Task: estimate the B2GP-PLYP-D3(BJ)//ωB97X-D3(BJ) result for the gas-phase ion-pair formation e⁻ + TaCl3(OMe) → TaCl3⁻ + OCH3⁺ (rearranged) + e⁻ (remark: not checked against measurements; a ground state's spin is unsure).
Answer: minimum energy thermochemically required for the reaction at 0 K 10.56 eV

Q: What does optB88-vdW//rev-vdW-DF2 give for the reaction H2* → 2 H* on Ir(111) precovered with 2.5 (MeCp) per nm² (periodic surface cell of 1.61 square nanometres) (remark: not checked against measurements)?
A: The reaction energy with each species adsorbed separately is -0.69 eV.

Q: What does r2SCAN+rVV10 give for WF6 adsorbed on bare α-quartz SiO2(0001), closed by siloxane bridges (coverage 0.70 per nm², intact) (remark: not checked against measurements)?
A: The adsorption energy, defined as E(adsorbate/surface) − E(surface) − E(free adsorbate) is -0.29 eV.

Task: estimate the r²SCAN result for ZnO (space group P63mc) with 2.08% Nb occupancy of the Zn sites (8.8×10²⁰ Nb atoms per cm³) (periodic array of neutral dopants, at the undoped r2SCAN lattice, site symmetry m, no spin-orbit coupling) (remark: not checked against measurements; another form is close in energy, and other methods may prefer it).
Answer: ratio of doped to pristine band group velocity at the Fermi level, with supercell folding corrected for 0.98, Fermi-surface spectral weight of the unfolded band 96 %, Nb band character at EF 1.0 % and host band weight on the substitution site before doping (at the Fermi surface) 0.9 %

Q: What does harmonic transition-state theory on rev-vdW-DF2 give for O atom transfer from adsorbed OSiO to the Si-terminated (112) surface of tetragonal WSi₂, leaving SiO* (remark: this method missed its lab check on barriers; the surface itself rearranges)?
A: The base-10 logarithm of the forward reaction rate constant in s⁻¹ at 200 °C is 4.7, the base-10 logarithm of the forward reaction rate constant in s⁻¹ at 300 °C is 6.1, the base-10 logarithm of the forward reaction rate constant in s⁻¹ at 400 °C is 7.2 and the lg(k_rev/s⁻¹) at 300 °C, site-normalised, unit coverages is 11.3.

Task: estimate the rev-vdW-DF2 result for N_ad on RuAl(100) (Al termination) (1.4 nitrogen atoms per square nanometre, energetically most favourable site).
Answer: maximal displacement magnitude among host atoms 0.31 Å and host-lattice strain energy 0.71 eV

Q: What does transition-state theory on optB88-vdW//r2SCAN+rVV10 give for the reaction Ru(dmpd)2 → C14H21Ru* + H* (by C-H scission; Ru(dmpd)2 = bis(2,4-dimethylpentadienyl)ruthenium) at a full inhibitor layer of butanethiol (bound by BuSH → C4H9S* + ½ H2; 5.7 per nm²), less one molecule per cell, on clean Ru(0001) (in-plane cell area 1.57 nm², pressure of the gas 10 Pa) (remark: not checked against measurements; a product has no bond to the surface, and might desorb; an unconfirmed saddle; with estimated vibrations)?
A: The log10 of the net rate per site in s⁻¹ at 150 °C, ignoring competing reactions is -25.5, the log10 of the net rate per site in s⁻¹ at 250 °C, ignoring competing reactions is -21.2 and the log10 of the net rate per site in s⁻¹ at 350 °C, ignoring competing reactions is -18.2.

Q: What does HSE06 on r2SCAN geometries give for an O atom (bonded to 2 In, 1 Ga and 1 Zn; 2.79 Å from the defect) at an O vacancy holding one H (charge -1; as H on metal; the missing O was bonded to 1 In, 2 Ga and 1 Zn; nearest metals Ga at 1.8 Å, Ga at 2.1 Å, In at 2.3 Å, Zn at 2.4 Å and In at 3.7 Å) in InGaZnO₄ with an amorphous structure (remark: such values missed their lab check; a learned potential made the glass; metals trap two of the electrons, and in HSE06 such forms are almost never as stable as charge +1)?
A: The electric quadrupole coupling constant C_Q of the O-17 nucleus is 2.72 MHz.

Q: What does rev-vdW-DF2 give for CF₂O* → CFO* + F* on Rh(211) (remark: this method missed its lab check)?
A: The ETS − EIS, with the adsorbed reactant as initial state is 0.23 eV and the transition-state level on the energy profile, with the gas-phase reactant as zero is -0.63 eV.

Task: estimate the rev-vdW-DF2//r2SCAN+rVV10 result for the reaction [CHO2]* + Ru(tmm)(CO)3 → [CHO2]Ru(tmm)(CO)2* + CO (Ru(tmm)(CO)3 = tricarbonyl(trimethylenemethane)ruthenium) at a full inhibitor layer of HCOOH (bound by HCOOH → CHO2* + ½ H2; 5.6 per nm²), less one molecule per cell, on clean TiN(100) (1.78 nm² periodic slab model) (remark: not checked against measurements).
Answer: apparent activation energy relative to the separated reactants 1.12 eV, activation energy from the adsorbed state 1.96 eV, reaction energy from the separated reactants to the adsorbed products 0.80 eV and ΔE_rxn (separated reactants → separated products) 1.30 eV

Task: estimate the PBE0-D3(BJ)/SMD//B3LYP-D4 with no outer waters result for the formation of [BiCl₃(H₂O)₃] from [BiCl₂(H₂O)₆]⁺ and Cl⁻ in aqueous solution with release of 3 H₂O (remark: the same calculation in ωB97M-V/SMD missed its lab check; the method's mean absolute error on like measurements is 8.8 log units).
Answer: log K for binding at 25 °C 12.8

Q: What does optB86b-vdW give for an antiparallel SnS₂ homobilayer with the stacking sequence AbC AcB (under a normal load of 8 GPa, stacking sequence read from the bottom, uppercase = anion) (remark: not checked against measurements)?
A: The potential step ΔV (upper minus lower vacuum) is 94.1 mV, the wavenumber of the rigid-layer shear mode is 43.5 cm^-1, the rigid-layer breathing mode frequency is 70.7 cm^-1 and the mean on-site electrostatic potential of the top layer with respect to that of the bottom layer is 93.9 mV.

Task: estimate the HSE result for interstitial F in amorphous Ga-Zn oxide (Ga:Zn = 5:1) (at a site where it rests at charge -1 as a fluoride ion, with F bonded to Ga at 1.93 Å, Ga at 2.18 Å, Fermi level at the conduction band minimum, against ½F2) (remark: a learned potential made the glass; not checked against measurements; one site in one model).
Answer: E^f (q = -1) -3.50 eV

Task: estimate the LDA result for polar orthorhombic (Pca21) ZrO2 with Y on 6.25% of the cation sites and Nb on 6.25% of the cation sites ((001) film at -2% biaxial strain, one quasi-random Zr28Y2Nb2O64 cell, uniform polarization reversal with oxygen crossing the cation planes, through Pbcm) (remark: the same calculation in r2SCAN+rVV10 missed its lab check; real films switch at far lower fields).
Answer: intrinsic coercive field from the maximum slope of the switching path, forward 16.4 MV/cm and intrinsic switching field from the maximum slope of the energy path, backward 16.5 MV/cm

Task: estimate the B2GP-PLYP-D3(BJ)//ωB97X-D3(BJ) result for dissociative electron ionisation of an isolated TiHF₂ molecule giving neutral TiHF, F⁺ and 2 outgoing electrons (remark: not checked against measurements).
Answer: minimum energy thermochemically required for the reaction at 0 K 23.75 eV

Q: What does r²SCAN give for the Σ59 (7-13)[11-2] symmetric tilt grain boundary in rock-salt MgO (remark: not checked against measurements)?
A: The grain-boundary energy, γGB is 2.282 J m-2 and the volume expansion per unit grain boundary area is 1.21 Å.

Q: What does DD-PBE0 give for an O vacancy in amorphous In-Ga oxide (In:Ga = 2:1) (remark: a learned potential made the glass; not checked against measurements; leaves out sites that trap nothing; some of its traps are shallow in r2SCAN, and may ionise in a larger cell)?
A: The σ of ε(+2/0) over sites is 0.32 eV, the SD of the (+2/0) CTL over sites, with any downhill hop taken in both charge states is 0.29 eV and the std. dev. over sites of the (+2/0) charge-state transition level, both charges at a fixed site is 0.35 eV.

Task: estimate the r2SCAN on r2SCAN+rVV10 geometries result for the reaction Si-Si + H2O → Si-OH + H-Si of one molecule with one Si-Si bond in silicon-rich a-SiN:H ([H] = 13 at.%, cell composition Si₅₂N₅₆H₁₆) (local geometry of one site picked for a low-lying saddle point: 2.6 Å bond from the attacked Si (bound to 2 N, 2 Si) to the leaving Si (bound to 1 N, 3 Si, angles to the bond 109°, 112° and 126°)) (remark: barely checked against measurements; the glass is a bond-switching model; probably about 0.2 eV too low, to judge by coupled cluster on molecules).
Answer: energy of the activated complex relative to the free gas and the bare glass 0.33 eV and Ea (from the molecule's lowest state next to the bond) 0.85 eV

Task: estimate the PBEsol on r2SCAN+rVV10 geometries result for a polar o-phase (Pca21) ZrO₂ (100) film with 6 layers of metal ions and vacuum on both sides (polarization along c, HF adsorbed on both sides, 1 per side per 26 Å² surface cell) (remark: not checked against measurements).
Answer: surface energy σ (mean of both faces, relative to the crystal and free HF at 0 K) 0.1 J m-2, energy measured from the monoclinic (P21/c) bulk and a reservoir of free HF at 0 K 68.2 meV per cation, E(parent bulk) − E(monoclinic P21/c bulk) 52.3 meV per cation and average adsorption energy E_ads per HF molecule, referenced to the clean slab (negative if favourable) -2.244 eV

Task: estimate the PBE0-D3(BJ)//ωB97X-D3(BJ) result for the gas-phase dissociation Rh(acac)(C4H6) → Rh(C4H6) + acac (acac: acetylacetonato, ligand: butadiene) (remark: not checked against measurements).
Answer: bond cleavage energy at 0 K 4.29 eV

Task: estimate the rev-vdW-DF2 result for H atom transfer from adsorbed SiH₂Cl to the Si-terminated (112) surface of tetragonal MoSi₂, leaving SiHCl* (remark: this method missed its lab check; no saddle, as the path falls straight to the products).
Answer: energy barrier of the proposed pathway from the adsorbed reactant 0.40 eV

Task: estimate the r2SCAN-D4//ωB97X-D3(BJ) result for gaseous Fe(CO)(NO) (name: carbonyl(nitrosyl)iron) (remark: not checked against measurements; a ground state's spin is unsure).
Answer: IP_ad 7.57 eV

Q: What does r²SCAN give for H_i in a-In₂O₃ (+1 charge, hydroxyl H on an O linked to In at 2.14, 2.27, 2.42 Å, next O at 1.61 Å from H) (remark: a learned potential made the glass; this method's wavenumbers just missed their lab check)?
A: The harmonic vibrational frequency of the O-H stretch is 2749 cm^-1, the d_O-H is 1.015 Å and the H Bader charge is 0.62 e.

Q: What does r2SCAN+rVV10 with HSE06 band edges give for Ta at an interstitial site in 2H-WSe₂ (P6₃/mmc) (under the most favourable growth conditions for the dopant, Δμ_Ta = -0.97 eV relative to the elemental phase) (remark: a lower state may be missing; the defect may not keep this charge in a larger cell; an unsure finite-size correction; not checked against measurements)?
A: The defect formation energy ΔHD,q (q = +4, EF = EV) is 4.88 eV.